{"compound": "C₄H₅BrClN₃", "space_group": "P-1", "method": "r2SCAN+D3(BJ)", "maximum first-shell bond length around bromine [angstrom]": 1.881}
{"compound": "BrI₂PbTl", "space_group": "Pmmm", "method": "r²SCAN", "maximum first-shell bond length around bromine [angstrom]": 2.874}
{"compound": "ordered TiCl₁.₅Br₁.₅", "space_group": "Amm2", "system": "(010) biaxial strain, ε = -1.5%", "method": "r2SCAN+D3(BJ)", "maximum first-shell bond length around bromine [angstrom]": 2.571, "lattice strain perpendicular to the (010) planes [%]": 0.827}